As measured, CrTaO4 (P42/mnm) has a static permittivity of 9.7 (ceramic, at 4 GHz). Calculations on CrTaO4 (I41md) with r²SCAN+U and HSE06 yield a static dielectric constant of 26.5.